In₆AgLa (Cmmm, orthorhombic); r2SCAN; Ag–In nearest-neighbor distance: 2.86 Å; NN In–In separation: 3.03 Å; La–In nearest-neighbor distance: 3.37 Å
SnCu₂SrSe₄ (I222, orthorhombic); r2SCAN+rVV10; Cu–Se nearest-neighbor distance: 2.31 Å; Sn–Se nearest-neighbor distance: 2.55 Å; Sr–Se nearest-neighbor distance: 3.28 Å